Computed values

With r2SCAN meta-GGA, we obtain for the (001) surface of anti-Ruddlesden–Popper Ca4Bi2O a VBM depth below vacuum of 3.7 eV.